Within optB88-vdW, Ag3CuRh (Cm) is found to have a V/N of 16 Å^3/atom.
BeCaBaSb2 (Cmc2_1) (external pressure of 0.5 GPa) was studied in PET-MAD-S 1.6+D3(BJ) (machine-learned potential), where its V/N equals 29 Å^3/atom.
Ga2Zn3Pd3Ba3Si (Cm) was studied in DFT-PBEsol, where its V/N equals 23 Å^3/atom.
Within DFT (LDA), indium arsenate (I4_1/a) is found to have a V/N of 11 Å^3/atom.
Within HSE12, SnRbAs (R3m) is found to have a V/N of 34 Å^3/atom.
Pd3ScMg2 (P4/mmm) (under uniaxial strain of +1.5% in the [110] direction) was studied in DFT-r2SCAN, where its V/N equals 17 Å^3/atom.
Within r2SCAN+D3(BJ), SnHf2S4Se2 (Cm) is found to have a V/N of 24 Å^3/atom.
Within SevenNet-0 (machine-learned potential), HgCuNaGeSSe3 (P1) is found to have a V/N of 26 Å^3/atom.